Computed values

With OFR2, we obtain for Mg6AgGa in I4/mmm an energy of formation of -0.06 eV/atom.
Calculations on LuScTiCo3 in C2/m with MACE-MPA-0 (machine-learned potential) yield an energy of formation of -0.31 eV/atom.
Calculations on AlScIrPt in F-43m with DFT-PBEsol yield an energy of formation of -1.00 eV/atom.
With DFT-r2SCAN, we obtain for CoIrGe2 in Pmn21 an energy of formation of -0.18 eV/atom.
Calculations on Ca5MgSe6 in Cm with MACE-MPA-0 (machine-learned potential) yield an energy of formation of -1.68 eV/atom.
With r2SCAN+rVV10, we obtain for NiAu2Zn3 in P4/mmm an energy of formation of -0.22 eV/atom.
With PET-OMat-S+D3(BJ) (machine-learned potential), we obtain for KGeP in P3m1 an energy of formation of -0.32 eV/atom.
Calculations on TaAsO in P21/c with TM yield an energy of formation of -1.29 eV/atom.
With DFT-HSE06, we obtain for SrCa3Au4Sb4 in Fmm2 an energy of formation of -0.85 eV/atom.
Calculations on Sr2CaSbBrCl2 in P4/mmm with DFT-r2SCAN yield an energy of formation of -2.16 eV/atom.
With DFT-HSE06, we obtain for K2MgSnTe4 in I-42m an energy of formation of -0.87 eV/atom.
With BLYP, we obtain for ScTiAu4Al2 in P4/mmm an energy of formation of -0.60 eV/atom.
With r2SCAN+rVV10, we obtain for Ti4Mo in I4/m an energy of formation of -0.03 eV/atom.
With DFT-r2SCAN, we obtain for PdCuAl2 in P4/mmm an energy of formation of -0.58 eV/atom.
With BEEF-vdW, we obtain for CaCd2ZnTe4 in R3m an energy of formation of -0.67 eV/atom.
With r2SCAN+rVV10, we obtain for Au2ZnGeTe4 in I-4 (remark: doubtful: it includes the strain energy of another functional's geometry) an energy of formation of -0.12 eV/atom.
Calculations on InGa3AsSb3 in Pm with DFT (LDA) (remark: doubtful: it includes the strain energy of another functional's geometry) yield an energy of formation of -0.11 eV/atom.
With SCAN, we obtain for Nb2NiSi2 in Immm an energy of formation of -0.74 eV/atom.
Calculations on BaAuZn2Si in I4mm with DFT-PBEsol yield an energy of formation of -0.43 eV/atom.
Calculations on barium disulfide in Immm with MACE-MPA-0 (machine-learned potential) yield an energy of formation of -1.41 eV/atom.
Calculations on TlCdRhI6 in P312 with PET-MAD-S 1.6 (machine-learned potential) yield an energy of formation of -0.67 eV/atom.
With DFT (LDA), we obtain for Sn2BiSbS5 in R3m an energy of formation of -0.48 eV/atom.
Calculations on Si6Sn2CGe3 in Fmm2 with DFT-PBEsol yield an energy of formation of 0.26 eV/atom.
Calculations on Cd2Hg3Zn3Te8 in P3m1 with DFT-r2SCAN yield an energy of formation of -0.40 eV/atom.